Na3HgF6 (space group R3) (at 4 GPa) was studied in PBEsol (remark: doubtful: the average over energy may be far from the value at the Fermi level itself, and can even change the other way), where its density of states within about 0.2 eV of the Fermi level equals 1.001 states/eV per atom.
Within r2SCAN, rhombohedral LaPt2Al (space group R-3m, rhombohedral) is found to have a density of states within about 0.2 eV of the Fermi level of 0.541 states/eV per atom, a mean Fermi velocity of 5.430 10⁵ m/s, a Drude plasma energy (mean over directions) of 5.311 eV, a Drude plasma energy (in the basal plane) of 5.774 eV, a Drude plasma energy (along c) of 4.237 eV and a resistivity times mean free path, ρλ (mean over directions) of 11.70 10⁻¹⁶ Ω m².
orthorhombic ZrPt (space group Pmma, orthorhombic) was studied in PBEsol, where its density of states within about 0.2 eV of the Fermi level equals 0.766 states/eV per atom and its mean Fermi velocity equals 4.375 10⁵ m/s.
tetragonal ordered Zr0.5Ti1.5Ge (space group I4mm, tetragonal) was studied in r2SCAN, where its density of states within about 0.2 eV of the Fermi level equals 0.955 states/eV per atom, its Drude plasma energy (mean over directions) equals 3.710 eV, its Drude plasma energy (in the basal plane) equals 3.874 eV, its Drude plasma energy (along c) equals 3.358 eV, its resistivity times mean free path, ρλ (mean over directions) equals 11.36 10⁻¹⁶ Ω m² and its resistivity times mean free path, ρλ (in the basal plane) equals 10.42 10⁻¹⁶ Ω m².
Within optPBE-vdW, B2 CoHf (space group Pm-3m) (remark: not the ground state) is found to have a density of states within about 0.2 eV of the Fermi level of 1.122 states/eV per atom, a mean Fermi velocity of 3.621 10⁵ m/s, a spin polarisation near the Fermi level of -14.60 % and a largest spin moment on one atom of 0.533 μB.
Within PBEsol, rhombohedral HfNiSi4 (space group R-3m, rhombohedral) (remark: doubtful: the average over energy may be far from the value at the Fermi level itself, and can even change the other way) is found to have a density of states within about 0.2 eV of the Fermi level of 0.338 states/eV per atom.
cubic PdAg7 (space group Fm-3m, cubic) was studied in MS-PBEl, where its density of states within about 0.2 eV of the Fermi level equals 0.241 states/eV per atom.
Within r2SCAN-L, In4C3 (space group R-3m) is found to have a density of states within about 0.2 eV of the Fermi level of 0.036 states/eV per atom.